Computed values

Ag₇AuCuSn₂ (space group Cm, #8)
functional: PET-OMat-S (machine-learned potential)
bulk modulus: 83 GPa

BaIrAs₂(001) (space group Cmcm, #63), 11.3-Å-thick slab
functional: DFT (r2SCAN)
D(E) averaged from about 0.2 eV below to about 0.2 eV above E_F: 0.509 states/eV per atom